According to LAK on r²SCAN geometries, a Ga atom (neighbours O at 1.80, 1.90 and 1.91 Å; H at 1.92 Å; nearest metal Ga at 2.77 Å; 1.62 Å from the defect) with the most spin in its sphere at an O vacancy holding one H (charge 0; as H on metal; the missing O was bonded to 4 Ga; nearest metals Ga at 1.6 Å, Ga at 2.0 Å, Ga at 2.2 Å, Ga at 2.2 Å and Ga at 3.3 Å) in amorphous Ga₂O₃ (remark: not checked against measurements; a learned potential made the glass; it may ionize in a larger cell; the isotropic part lacks core polarization; this form is never the stable one in HSE06) has an A_iso(⁶⁹Ga) of 2034 MHz, a principal ⁶⁹Ga hyperfine coupling constant of smallest magnitude of 1972 MHz, a principal ⁶⁹Ga HFCC (middle in magnitude) of 1975 MHz and a principal ⁶⁹Ga hyperfine coupling constant of largest magnitude of 2156 MHz.
At the r2SCAN level, Ta substituting for Al at the unstable stacking fault for [001] slip on the (110) plane of cubic ruthenium aluminide [Pm3̄m, no. 221] (remark: not checked against measurements; the reference site may not be converged; this method probably overstates the magnetism; the straight path's top, though a path that relaxes sideways is lower) shows a segregation energy at the site closest to the fault plane (negative = bound) of 0.911 eV and an E_seg at the most stable site near the fault, negative for binding of -0.007 eV.
According to CCSD(T)//PBE0-D3(BJ), the gas-phase reaction Cd(OH)2 → Cd(OH) + OH (remark: not checked against measurements) has a bond dissociation enthalpy, ΔH_298 of 342.6 kJ mol⁻¹.
According to optB88-vdW//r²SCAN+rVV10, the reaction O-H* + Hf(MeCp)2Me(OMe) → O-Hf(MeCp)2(OMe)* + CH4 (Hf(MeCp)2Me(OMe) = methoxo(methyl)bis(methylcyclopentadienyl)hafnium) on OH- and NH-terminated β-Si₃N₄(0001) (6.0 OH/nm², 6.0 NH/nm²) (1.50 nm² cell) (remark: not checked against measurements; the slab has a lower form) has an energy of the adsorbed products relative to the separated reactants of -2.76 eV, an overall reaction energy, separated reactants to separated products of -2.51 eV, a reaction energy from the separated reactants to the separated products, with the surface annealed of -2.60 eV and a byproduct desorption energy, E_des of 0.25 eV.
At the r²SCAN-D4/SMD//B3LYP-D4 level, aqueous-phase Si-C bond scission by acidic hydrolysis (H₃O⁺) in the Si(OH)₃-CH₂SiH₃ cluster model of SiC or SiCO (3 further explicit waters, etchant at 1 mol/L, dissociative path) (remark: this method missed its lab check; probably too high, as the hydronium must stay beside the bond) shows a free energy of the pre-reaction complex with respect to the isolated reactants at 25 °C of 21.2 kJ mol⁻¹, a ΔG‡ of the first step (H transfer) measured from the separated reactants at 25 °C of 146.1 kJ mol⁻¹, a ΔG for forming the first intermediate from the separated reactants at 25 °C, prior to bond cleavage of 129.1 kJ mol⁻¹, a Gibbs energy of the Si–C cleavage/H-transfer transition state (TS2) at 25 °C measured from the reactants at infinite separation of 133.7 kJ mol⁻¹, a second-intermediate free energy ΔG measured from the separate reactants at 25 °C (bond ruptured, nothing bound in its place) of 116.7 kJ mol⁻¹ and a Gibbs energy of the third intermediate relative to the separated reactants (with the bond broken and nothing in its place, 25 °C) of 101.5 kJ/mol.
At the r2SCAN level, a S-for-O substitution (SO) in monoclinic IGZO [P2/m, no. 10] (Ga and Zn ordered in rows, charge 0, on the O site with 1 Ga at 1.94 Å and 3 In at 2.21 to 2.23 Å, atom: O with 2 Ga at 1.92 to 1.93 Å and 2 Zn at 2.03 Å, 4.2 Å from the defect) shows a ground-state Bader charge of O of -1.31 e and a Δq_Bader(O) relative to the pristine bulk of -0.01 e.
According to ωB97M-V//ωB97X-D3(BJ), gaseous CBrI2 (name: bromodiiodomethyl radical) has a C 2p contribution to the orbital occupied by the extra electron at the optimized anion geometry of 35 %, an I 5p contribution to the orbital occupied by the extra electron at the optimized anion geometry of 31 %, a C 2s contribution to the orbital occupied by the extra electron at the optimized anion geometry of 18 %, a Br 4p contribution to the orbital occupied by the extra electron at the optimized anion geometry of 12 % and an rms radius of the anion orbital holding the extra electron after geometry relaxation of 2.1 angstrom.
At the r2SCAN level, Li2CuP [P63/mmc] (r2SCAN structure) shows a (ρ₀λ)_a, constant mean free path of 36.2 ×10⁻¹⁶ Ω m², a ρ₀λ product along c (constant mean free path approximation) of 121 ×10⁻¹⁶ Ω m² and a ρ×λ figure of merit (constant mean free path, from the isotropic average of the conductivity tensor) of 47.2 ×10⁻¹⁶ Ω m².
According to LC-ωPBE-D3(BJ)/SMD//B3LYP-D4 with no outer waters and a literature proton hydration energy, the aqueous half-reaction [TiO(H2O)5]²⁺ + e⁻ ⇌ [Ti(OH)2(H2O)4]⁺ (remark: the same calculation in ωB97M-V/SMD missed its lab check; the method's mean absolute error on like measurements is 0.44 V) has a standard electrode potential vs SHE of 0.10 V.
According to r²SCAN+rVV10, WF6 adsorbed on methylated amorphous SiO2 (a model of SiOCH), with 2.8 Si-CH3 and 1.4 OH per nm² (1.45 nm² cell) (remark: one patch of a glass that a learned potential made; the slab may have a lower form) has a nearest-neighbor distance from the molecule's F to surface H of 2.30 angstrom and a net Bader charge on the adsorbed molecule of -0.04 e.
At the ωB97M-V//ωB97X-D3(BJ) level, the gas-phase silylation Mo((CH3)3CN)2(N(CH3)2)2 + SiH4 → Mo((CH3)3CN)2(N(CH3)2)(SiH3) + HN(CH3)2 (remark: not checked against measurements) shows a ΔH of reaction at 298 K of 23.0 kJ mol⁻¹, a Gibbs free energy of reaction at 100 °C and 1 bar of 11.4 kJ mol⁻¹, a Gibbs free energy of reaction at 200 °C and 1 bar of 7.8 kJ mol⁻¹, a Gibbs free energy of reaction at 300 °C and 1 bar of 4.0 kJ mol⁻¹ and a Gibbs free energy of reaction at 400 °C and 1 bar of 0.3 kJ mol⁻¹.
According to r²SCAN+rVV10, wurtzite Al0.75Sc0.25N with La on 16.7% of the cation sites ((0001) film at -3% biaxial strain, one quasi-random Al28Sc12La8N48 cell) (remark: not checked against measurements) has a unit-cell edge length a of 3.263 angstrom and a unit-cell dimension along the c axis of 5.363 angstrom.
At the PBE0-D3(BJ)/SMD//B3LYP-D4 with no outer waters level, the aqueous conversion of [Ge(C2H4NO2)(OH)3] (trigonal bipyramidal, singlet, ligand bound by 1 O on N and 1 carbonyl O, protonated at amide N) to [Ge(C2H4NO2)(OH)3(H2O)] (octahedral, singlet, ligand bound by 1 O on N and 1 carbonyl O, protonated at amide N) (balanced by liquid water; ligand, in any protonation state: acetohydroxamate) (remark: not checked against measurements) shows a ΔG°(25 °C) of 28.1 kJ mol⁻¹.
According to transition-state theory on RPBE//r²SCAN+rVV10, the reaction SiHCl* → SiH* + Cl* (decomposition of an adsorbed fragment; the group's Cl moves to a surface Si atom that is two bonds from its site) bridging the two atoms of one dimer (Si and Si) on (001)-(2×1) surface of Si, clean away from the reaction site (2.36 nm² cell) (remark: r2SCAN+rVV10 missed its lab check on barriers) has a log10[k(400 °C)/s⁻¹] of 6.5, a log10[k(600 °C)/s⁻¹] of 7.8, a log10[k(800 °C)/s⁻¹] of 8.7 and a log10[k(1000 °C)/s⁻¹] of 9.3.
According to r2SCAN, t-phase ZrO₂ (P42/nmc) with 3.12% Sr (cation-site basis) and 1.56% compensating O vacancies (O-site basis) (clamped to the polar phase's (001) plane at -3% biaxial strain, in its own lowest orientation, one quasi-random Zr31SrO63 cell) (remark: the same calculation in r2SCAN+rVV10 missed its lab check) has an energy above the polar Pca2_1 film of -5.6 meV per formula unit.
According to HSE06, O vacancy with 2 added H atoms near the amorphous HfO₂/amorphous InGaZn₄O₇ interface (1.0 Å into the amorphous HfO2 from interface 1) (remark: one site in one model; the passivant doesn't stay bonded at the defect; the defect moves or rebonds away from this site; its depth differs with its charge) has a total spin magnetisation in charge state +4 of 0.00 μB.